Simulation summary

Ba2 Ga1 In3 Pd4 in P-4m2, #115 by r²SCAN => Bader volume averaged over Ba sites 26.5 Å3, Bader volume averaged over Pd sites 25.0 Å3, Bader volume averaged over In sites 22.4 Å3, Bader volume averaged over Ga sites 20.1 Å3
K2 P3 in Fddd, #70 by r²SCAN+rVV10 => volume per atom 28.0 A^3/atom
Ni1 Pd3 Zn12 in P4/mmm, #123 by r²SCAN => imaginary part of the dielectric constant due to interband transitions at 3 eV 9.8, imaginary part of the dielectric constant due to interband transitions at 5 eV 7.1
Ca4Ni3Cu in Pmm2 by r²SCAN => electronic density of states at the Fermi level N(EF) 0.55 per eV per atom
Al1 Gd1 Pt1 in Pnma, #62 by r²SCAN => rigidity modulus 38.4 GPa, tensile modulus 104 GPa, Poisson's ratio σ 0.35, D_calc 10.5 g/cm^3, incompressibility K 117 GPa, universal elastic anisotropy index 0.53
PrCo4B in P6/mmm by r²SCAN => magnetic moment at the boron sites with 4f moments omitted -0.08 Bohr magnetons
Ni4 O12 P3 Rb1 in Pnnm, #58 by r²SCAN+U => electron effective mass along the c axis 12 m0, effective mass of electrons along the crystallographic a axis 25 m0
Zr2PdPt in Pmn21 by r²SCAN (remark: metallic, and in good metals electrons carry most of the heat) => B/G ratio 3.83, longitudinal elastic wave velocity (vl) 4.54 km/s, transverse acoustic velocity 2.00 km/s, Debye-averaged speed of sound 2.26 km/s, Debye temperature 252 K, theoretical minimum κL 0.67 W/m-K
CH3LaO7S in P43, #78 by r²SCAN+rVV10 => Bader volume averaged over La sites 17.7 Å3, Bader volume averaged over H sites 2.9 Å3, Bader volume averaged over C sites 6.3 Å3, Bader volume averaged over S sites 3.4 Å3, Bader volume averaged over O sites 15.0 Å3
Pd1 Sn1 Zr4 in P4/mcc, #124 by r²SCAN => partial DOS of Zr 4d states at EF per eV and Zr atom 1.17, partial DOS of Pd 4d states at EF per eV and Pd atom 0.15, partial DOS of Sn 5s states at EF per eV and Sn atom 0.040, partial DOS of Sn 5p states at EF per eV and Sn atom 0.17
Al4 Ir3 Mn1 in Pmmm, #47 by r²SCAN => local magnetic moment on Mn 3.10 Bohr magnetons
Rb2AgPSe4 in P-1 by r²SCAN+rVV10 => ΔEf -0.76 eV/atom
Fe8 Hf3 Nb1 in R3m, #160 by r²SCAN => density of states at the Fermi level with spin-orbit coupling 0.54 per eV per atom, E_coh with spin-orbit coupling 5.30 eV/atom
Co1 Fe6 Pt1 in R-3m, #166 by r²SCAN => Co-projected spin moment magnitude from a calculation with spin-orbit coupling 1.97 Bohr magnetons, Pt-projected spin moment magnitude from a calculation with spin-orbit coupling 0.58 Bohr magnetons, total spin moment (SOC included) 19.08 μB per formula unit
Ba1 Cu1 F8 Zn2 in P-1, #2 by r²SCAN+U => number of 5p electrons per barium atom in filled states 6.0, centre of gravity of the occupied Ba 5p states with respect to the top of the valence band -9.76 eV, number of 3d electrons per copper atom in filled states 9.1, centre of gravity of the occupied Cu 3d states with respect to the top of the valence band -2.81 eV, number of 3d electrons per zinc atom in filled states 9.9, centre of gravity of the occupied Zn 3d states with respect to the top of the valence band -3.45 eV
Ba1 Ca1 Pt1 Sr2 in P4/mmm, #123 by r²SCAN => abs. cross section per particle volume (small sphere in water, 400–700 nm) 38 μm²/μm³, abs. cross section per particle volume (small sphere in water, 700–1350 nm) 9.5 μm²/μm³
O6 Sr2 V1 Zr1 in P21/c, #14 by r²SCAN+U => ΔEf -3.29 eV/atom
Br2 Ge1 Hg1 in R3m, #160 by r²SCAN+rVV10 => mh (∥ ab) 0.68 m0, hole effective mass along the c axis 1.2 m0
Ir1 Tc3 in P63/mmc, #194 by r²SCAN => bare intraband plasma frequency ħω_p 6.38 eV, unscreened plasma energy (minimum over polarisation directions) 5.70 eV, lowest bulk plasmon energy 11.59 eV, absorptance averaged over the solar spectrum in the opaque limit 33 %, visible light transmission (VLT) through a 10 nm film 10 %, hyperbolic window width 0.00 eV
N2 Nd4 S3 in C2/m, #12 by r²SCAN => volume per atom 23.9 A^3/atom
Ga6 La2 Ru1 in Fm-3m, #225 by r²SCAN => partial DOS of La 5d states at EF per eV and La atom 0.59, partial DOS of La 4f states at EF per eV and La atom 0.12, partial DOS of Ru 4d states at EF per eV and Ru atom 1.88, partial DOS of Ga 4s states at EF per eV and Ga atom 0.039, partial DOS of Ga 4p states at EF per eV and Ga atom 0.33
Cl6 Rb1 Sn1 Tm1 in P312, #149 by r²SCAN+rVV10 shifted to the HSE06 gap (remark: 4f levels left out) => direct absorption edge (α = 1 μm⁻¹) 4.88 eV, calculated E_onset − Eg 0.12 eV, direct absorption edge (α = 10 μm⁻¹) 4.91 eV, optical absorption coefficient for vertical transitions at a wavelength of 589 nm 0.00 per μm, ideal solar cell efficiency for a 0.5 μm thick absorber with direct absorption only 0.0 %
CaZrSb in P4/nmm by r²SCAN+rVV10 => dip position in the reflection spectrum 600 nm, reflectance at the dip 30 %
Ge1 Os1 Sc1 in P-62m, #189 by r²SCAN => bare intraband plasma frequency ħω_p 2.64 eV, unscreened plasma energy (minimum over polarisation directions) 0.86 eV, lowest bulk plasmon energy 19.69 eV, absorptance averaged over the solar spectrum in the opaque limit 49 %, visible light transmission (VLT) through a 10 nm film 22 %, hyperbolic window width 0.29 eV
Pt2 Sc3 Zn3 in P-62m, #189 by r²SCAN => ΔEf -0.80 eV/atom
Au1 Ca5 Rh2 in I4/mcm, #140 by r²SCAN => imaginary part of the dielectric constant due to interband transitions at 3 eV 8.6, imaginary part of the dielectric constant due to interband transitions at 5 eV 4.0
Al1 Au2 Ca2 Mg3 in Cm, #8 by r²SCAN => ΔEf -0.54 eV/atom
Ir1 Mg1 Y2 in P4/mmm, #123 by r²SCAN => number of 4d electrons per yttrium atom in filled states 2.2, normalized first moment of the occupied Y 4d projected density of states about EF -2.13 eV, number of 5d electrons per iridium atom in filled states 8.1, normalized first moment of the occupied Ir 5d projected density of states about EF -2.61 eV
Au1 La2 Zn5 in Cmcm, #63 by r²SCAN => imaginary part of the dielectric constant due to interband transitions at 3 eV 9.2, imaginary part of the dielectric constant due to interband transitions at 5 eV 8.4
HgSnSe in R3m by r²SCAN+rVV10 => calculated minimum direct band gap with spin-orbit coupling 1.55 eV
Ca1 Cu1 Pu1 S3 in Cmcm, #63 by r²SCAN => centre of gravity of the occupied S 3p states with respect to the top of the valence band -3.67 eV
Fe1 Sc2 in I4/mmm, #139 by r²SCAN => product of resistivity and electron mean free path along the least favourable axis 85.2 ×10⁻¹⁶ Ω m²